1. Ti2NbSi2 (space group P4/mbm), +1.5% uniaxial strain along [110]: GGA-PBEsol lowest ω$_{opt}$(Γ) (< 0 if imaginary) 119.0 cm-1
2. Ba$_{2}$AuP (space group R3m): MACE-MPA-0 (machine-learned potential) lowest ω$_{opt}$(Γ) (< 0 if imaginary) 45.19 cm-1